- NaCa3Mn8O16 in Pm: r2SCAN+U bulk modulus B 140 GPa
- AlAsO4 in Cmmm: r2SCAN+rVV10 theoretical band gap 2.35 eV
- Zn2InGaO5 in P6_3/mmc: r2SCAN meta-GGA atomic volume 11.7 Å3/atom
- ThTc3B2 in P6/mmm, (20-21) face: r2SCAN meta-GGA WF 3.75 eV